Computed values

Task: estimate the r2SCAN result for Ca2Ni4RhGe3 in P-4m2.
Answer: Rh atomic magnetic moment μ(Rh) 0.22 Bohr magnetons

Q: What does r2SCAN give for Sc6GaAs2 in P-62m?
A: The reflectivity for light of wavelength 450 nm is 36 %, the reflectivity for light of wavelength 550 nm is 48 %, the reflectivity for light of wavelength 633 nm is 50 % and the reflectivity for light of wavelength 650 nm is 48 %.

Task: estimate the r2SCAN result for LaRh5As2 in Immm.
Answer: cell volume per atom 17 A^3/atom

Task: estimate the r²SCAN+U result for MgNiO2 in R-3m.
Answer: effective mass of electrons in the (001) plane 2.6 m_0 and electron effective mass along the c axis 5.8 m_0

Task: estimate the r²SCAN+rVV10 result for C10H10Cl2CuN2 in P21/c.
Answer: energy separation to the next valence band of the same spin 0.00 eV

Task: estimate the r2SCAN result for YBi2SbO8 in Cmmm.
Answer: occupation n_5s per Sb atom 0.7, normalized first moment of the occupied Sb 5s projected density of states about EF -8.97 eV, occupation n_5p per Sb atom 1.1, normalized first moment of the occupied Sb 5p projected density of states about EF -5.65 eV, occupation n_2p per O atom 5.0 and normalized first moment of the occupied O 2p projected density of states about EF -3.47 eV

Task: estimate the r2SCAN result for Ca2SnN in Cmcm.
Answer: bulk modulus B 55 GPa

Q: What does r2SCAN give for SrIrZnSn2 in P4/nmm?
A: The reflectivity for light of wavelength 450 nm is 47 %, the reflectivity for light of wavelength 550 nm is 58 %, the reflectivity for light of wavelength 633 nm is 58 % and the reflectivity for light of wavelength 650 nm is 56 %.